First-principles data

Task: estimate the PET-OMat-S (machine-learned potential) result for a neutral vacancy on the molybdenum sublattice (v$_{Mo}$) (9-fold site) in V$_{2}$Mo$_{8}$Ge$_{3}$Si$_{3}$ [C2] (supercell size: 32 atoms, reference: pure elements).
Answer: E$_{f}$ 1.23 eV

Q: What does PBEsol give for a neutral vacancy on the nitrogen sublattice (V$_{N}$) in wurtzite AlN [P6$_{3}$mc] (supercell size: 48 atoms, chemical potential limit: N-rich) (remark: doubtful)?
A: The E$_{f}$ is 6.18 eV.

Q: What does PBEsol give for a neutral molybdenum antisite on the selenium site (Mo$_{Se}$) in a sheet of MoSSe (supercell size: 36 atoms, reference: pure elements)?
A: The E$_{f}$ is 5.12 eV.

Task: estimate the PBE result for a neutral Ta vacancy in TaNbCN [P3m1] (36-atom cell, from the pure elements) (remark: doubtful: it includes the strain energy of another functional's geometry).
Answer: E$_{f}$ 2.14 eV

Task: estimate the PBEsol result for a neutral nickel antisite on the tin site (Ni$_{Sn}$) in D019 Ni$_{3}$Sn (supercell size: 24 atoms, chemical potential limit: Sn-rich).
Answer: E$_{f}$ 2.00 eV

Task: estimate the LDA result for a neutral cobalt antisite on the nickel site (Co$_{Ni}$) in cobalt nickel silicide Co$_{2}$NiSi$_{6}$ [P$\bar{3}$m1] (supercell size: 36 atoms, reference: pure elements) (remark: doubtful: it includes the strain energy of another functional's geometry).
Answer: E$_{f}$ -0.30 eV

Q: What does rev-vdW-DF2 give for a neutral vacancy on the ruthenium sublattice (V$_{Ru}$) in lanthanum ruthenium silicide LaRu$_{2}$Si$_{2}$ [I4/mmm] (supercell size: 25 atoms, reference: pure elements) (remark: doubtful: it includes the strain energy of another functional's geometry)?
A: The E$_{f}$ is 2.31 eV.

Q: What does PBE+D3(BJ) give for a neutral vacancy on the mercury sublattice (V$_{Hg}$) in intermetallic CaHg [Cmmm] (32-atom supercell at +1% equibiaxial strain parallel to (110), Hg-rich growth conditions) (remark: doubtful: it includes the strain energy of another functional's geometry)?
A: The E$_{f}$ is 1.61 eV.